Calculated properties

r2SCAN+rVV10 gives the band of the N-H stretch of hydrogen-bonded NH2 bonded to two Si (the higher in wavenumber of 2 such; one mode per cell) at the reacting site before the step N-MoCl4* + NH3 → N-MoCl3(NH2)* + HCl (earlier: MoCl5 binds at N-H and loses Cl as HCl; one surface proton had also moved) on β-Si3N4(0001) with 6.0 NH2 and 6.0 NH per nm² (1.5 nm² cell) a mean length of the stretching bonds of 1.034 Å, a Cartesian force constant between the bond's two atoms (along the bond) of 32.9 eV/Å² and a hydrogen-bond length from H to N of 1.91 Å. DFT-PBEsol gives NaCl-type GaN with 4.17% Ca and 4.17% Hf substitution on the cation sublattice (zero stress, one Ga$_{44}$Ca$_{2}$Hf$_{2}$N$_{48}$ special quasirandom structure (SQS)) (remark: not checked against measurements) a lattice constant a of 4.268 Å. scalar-relativistic r2SCAN gives the Fe–I pair (neutral atoms, isolated) (lowest-lying state found, unrestricted orbitals) a net number of unpaired spins (0.7 Å apart) of 1, a net number of unpaired spins (0.8 Å apart) of 1, a net number of unpaired spins (0.9 Å apart) of 1, a net number of unpaired spins (1 Å apart) of 1, a net number of unpaired spins (1.1 Å apart) of 1 and a net number of unpaired spins (1.2 Å apart) of 3. ωB97M-V//r2SCAN+rVV10 predicts that tetrakis(tert-butoxo)hafnium adsorbed on amorphous Al$_{2}$O$_{3}$ with 7.2×10¹⁴ OH/cm² (A = 2.22 nm² per cell) (remark: not checked against measurements; includes a surface proton's move; one patch of a glass that a learned potential made; the slab has a lower form) has a molecular adsorption energy (negative if bound) of -2.41 eV. RPBE ΔSCF on r2SCAN+rVV10 geometries predicts that a Cl atom (bonded to Al and 2 Ru of the surface; one of 2 alike) of reacted SOCl2 (split into OS (on Al and Ru) and 2 × Cl (on Al and Ru)) on clean RuAl(110) slab (at a coverage of 1.00/nm²) (remark: its lab check passed, but had no case like this; other products may be lower) has a core-level Cl 2p3/2 binding energy (from the Fermi level, calibrated to one measured line) of 198.88 eV. PBE0-D3(BJ)/SMD//B3LYP-D4 gives the aqueous cleavage of the Ge-Si bond of Ge(OSiH3)3-SiH3 (a cluster model of SiGe under its native oxide) by water (direct pathway with no adduct intermediate, in pure water, 3 extra water molecules treated explicitly) (remark: this method missed its lab check; ωB97M-V's barriers for Ge and SiGe are far above those from measured etch rates) a Gibbs energy barrier at 25 °C (largest rise from the reactants or any minimum reached first) of 172.7 kJ/mol and a log10 of the Eyring rate per bond in s⁻¹ (25 °C, in pure water) of -17.5. HISS gives a near-interface C dangling bond with three Si neighbours in SiO$_{2}$ on the polar 4H-SiC surfaces (0.8 Å into the 4H-SiC from interface 2, the C face, (000-1), of 4H-SiC against SiO2, total charge 0, reaction: C-H + H2O → C-OH + H2) (remark: one path at one site in one model; an end point may not be fully relaxed; the reactants have a lower arrangement; not checked against measurements) an energy of the initial state relative to the neutral passivated site alone and H2O in the gas of 0.06 eV. CCSD(T)//ωB97X-D3(BJ) gives the CHFCHCF$_{2}$⁻ + F fragmentation pathway of electron attachment to an isolated CF$_{3}$CH=CHF molecule (parent molecule: (E)-1,3,3,3-tetrafluoropropene) (remark: not checked against measurements) a thermochemical threshold energy at 0 K of 4.11 eV. LAK ΔSCF on r2SCAN geometries gives an In atom (with a share of the trapped electrons; neighbours O at 2.10, 2.25, 2.26 and 2.30 Å; nearest metal In at 2.74 Å; 1.98 Å from the defect) at an O vacancy holding one H (charge -1; as H on metal; the missing O was bonded to 2 In and 1 Ga; nearest metals In at 1.6 Å, In at 2.0 Å, In at 2.9 Å, In at 3.5 Å and Ga at 3.5 Å) in low-density amorphous structure of InGaZnO$_{4}$ at 5.24 grams per cubic centimetre (remark: not checked against measurements; a learned potential made the glass; metals trap two of the electrons, and in HSE06 such forms are almost never as stable as charge +1; without the cell's charged background, about 0.2 eV higher per unit of positive charge) a core-level In 3d binding-energy shift (relative to its element's mean in the defect-free film) of -0.11 eV. HISS gives Ta$_\text{Hf}$ in monoclinic HfO$_{2}$ [P2$_{1}$/c] (total magnetic moment 1 μB for q = 0 and 2 μB for q = -1) (remark: such barriers missed their lab check, and real ones can be far lower) a classical capture barrier from the configuration-coordinate curves (electron capture at charge 0) of 0.01 eV and a Marcus capture barrier (electron capture at charge 0) of 0.01 eV. G0W0 from r2SCAN + r2SCAN relaxation energies gives C replacing Dy in bixbyite Dy2O3 (Wyckoff position 24d, coordinated by 6 O at an average distance of 2.28 Å) (remark: a charge may not be stable; the host's gap may be too narrow; not converged with the cell's size; not checked against measurements; 4f levels left out) a transition level above valence band (-2/-3) of 5.29 eV. DFT-r2SCAN predicts that Nb3Be2 [P4/mbm] (remark: not checked against measurements) has a ballistic conductance per area (across the (001) plane) of 0.897 ×10¹⁵ S/m², a ballistic conductance per area (across the (100) plane) of 0.746 ×10¹⁵ S/m², a ballistic conductance per area (across the (110) plane) of 0.691 ×10¹⁵ S/m², a ballistic conductance per area (across the (101) plane) of 0.882 ×10¹⁵ S/m², a ballistic conductance per area (across the (111) plane) of 0.859 ×10¹⁵ S/m² and a ballistic conductance per area (mean over all planes) of 0.799 ×10¹⁵ S/m².